Computed values

| Crystal | Functional | Remark | Thermodynamic threshold energy at 0 K [eV] |
|---|---|---|---|
| gas-phase dissociative ionization e⁻ + YEt2(NH2) → YEt2⁺ + NH2 + 2 e⁻ | r2SCAN-D4//ωB97X-D3(BJ) | not checked against measurements | 9.16 |
| W(CO)2(PH3)⁻ + CO channel of dissociative attachment to W(CO)3(PH3) in the gas phase | CCSD(T)//ωB97X-D3(BJ) | not checked against measurements | 0.66 |
| gas-phase dissociative ionization e⁻ + YCl2(NHtBu) → YCl2⁺ + NHtBu + 2 e⁻ | PBE0-D3(BJ)//ωB97X-D3(BJ) | not checked against measurements | 10.56 |
| Mo(CO)2(PH3)⁻ + CO channel of dissociative attachment to Mo(CO)3(PH3) in the gas phase | CCSD(T)//ωB97X-D3(BJ) | not checked against measurements | 0.78 |
| the gas-phase dissociative ionization e⁻ + Co(NMe2)2 → Co(NMe2) + NMe2⁺ (rearranged) + 2 e⁻ | PBE0-D3(BJ)//ωB97X-D3(BJ) | not checked against measurements; a ground state's spin is unsure; an electronic state is unsure | 8.83 |
| gas-phase dissociative electron attachment e⁻ + Zr(OMe)3(OSiMe3) → Zr(OMe)2(OSiMe3)⁻ + OCH3 | ωB97M-V//ωB97X-D3(BJ) | not checked against measurements | 4.48 |
| the gas-phase dissociative electron attachment e⁻ + Se(NEt2)(OH) → Se(NEt2)⁻ + OH | CCSD(T)//ωB97X-D3(BJ) | not checked against measurements | 1.05 |
| gas-phase dissociative ionization e⁻ + SbCl2(NEtMe) → SbCl(NEtMe)⁺ + Cl + 2 e⁻ | PBE0-D3(BJ)//ωB97X-D3(BJ) | not checked against measurements | 10.17 |